- Cr on W's site beside O on Se's site in free-standing monolayer 2H-WSe2: HSE06 (remark: not checked against measurements) association energy (energy released on pairing) for neutral defects -0.04 eV